We ran HSE06 on r²SCAN geometries on an O atom (bonded to 2 Ga and 1 Zn; 3.68 Å from the defect) at an O vacancy (charge 0; the missing O was bonded to 1 In and 2 Zn; nearest metals Zn at 1.4 Å, In at 1.7 Å, Zn at 1.8 Å, In at 3.2 Å and Zn at 3.5 Å) in amorphous phase of InGaZnO$_{4}$ (270 K/ps quench) (remark: such values missed their lab check; a learned potential made the glass; the structure isn't a minimum in HSE06) and found that its quadrupole coupling C_Q of ¹⁷O is 4.97 MHz.